Simulation summary

Within r2SCAN, an O atom (bonded to 1 In and 2 Ga; 3.86 Å from the defect) at interstitial H (charge +1; as a hydroxyl; nearest metals Ga at 2.5 Å, Ga at 2.5 Å, Zn at 2.6 Å, In at 2.9 Å and In at 3.2 Å) in amorphous InGaZnO4 of low density (4.75 g/cm³) (remark: such values missed their lab check; a learned potential made the glass; the structure isn't a minimum in HSE06) is found to have a ¹⁷O quadrupole coupling constant (C_Q) of 5.35 MHz and an electric field gradient asymmetry parameter of 0.34. Within LAK on r2SCAN geometries, an O atom (bonded to 2 In and 1 Ga; to 2 In and 2 Ga without the defect; 2.95 Å from the defect) at an O vacancy (charge +2; the missing O was bonded to 2 In and 1 Ga; nearest metals In at 2.0 Å, In at 2.4 Å, Ga at 2.6 Å, Ga at 3.0 Å and Ga at 3.4 Å) in a-In–Ga–Zn–O with cation ratio In:Ga:Zn = 3:2:1 (remark: such values missed their lab check; a learned potential made the glass) is found to have a ¹⁷O quadrupole coupling constant (C_Q) of 3.89 MHz. An O atom (bonded to 3 In; 3.12 Å from the defect) at an O vacancy holding one H (charge +1; as H on metal; the missing O was bonded to 4 In; nearest metals In at 2.0 Å, In at 2.3 Å, In at 2.5 Å, In at 2.7 Å and In at 3.6 Å) in a-In–Ga–Zn–O with cation ratio In:Ga:Zn = 2:1:1 was studied in HSE06 on r2SCAN geometries (remark: such values missed their lab check; a learned potential made the glass), where its ¹⁷O quadrupole coupling constant (C_Q) equals 5.06 MHz. An O atom (bonded to 2 In and 2 Zn; to 1 In and 3 Zn without the defect; 2.62 Å from the defect) at an O vacancy (charge +2; the missing O was bonded to 2 In and 2 Zn; nearest metals In at 2.2 Å, Zn at 2.5 Å, Zn at 2.5 Å, In at 2.7 Å and In at 3.2 Å) in amorphous In-Zn-O with In:Zn = 1:3 was studied in r2SCAN (remark: such values missed their lab check; a learned potential made the glass), where its ¹⁷O quadrupole coupling constant (C_Q) equals 3.50 MHz and its electric field gradient asymmetry parameter equals 0.39.